{"compound": "B₂TeF₆", "space_group": "P2₁, monoclinic", "method": "r²SCAN+rVV10", "K_0 [GPa]": 7}
{"compound": "Ba2GaTaO6", "space_group": "P-3m1", "method": "DFT-r2SCAN", "ρ [g/cm³]": 7.59, "cohesion energy [eV/atom]": 6.16}
{"compound": "La₃Pd₃Sn₂", "space_group": "Cmcm, orthorhombic", "method": "DFT-r2SCAN", "heat of formation [eV/atom]": -0.85}
{"compound": "K24Mg3AlI32", "space_group": "Fm-3m", "method": "r²SCAN+rVV10", "ρ [g/cm³]": 3.18, "energy relative to competing phases [meV per atom]": 43, "cohesion energy [eV/atom]": 2.83}